Computed values

HfIr2Sc, thin film exposing the (100) face, about 9 Å thick ({110} on the underlying cubic axes), with Pt for the outermost Ir by DFT-LDA → work function Φ 4.19 eV
Ge4Rh (space group P3121), (10-10) face, 8.9 Å film by DFT (PBEsol) → work function Φ 4.53 eV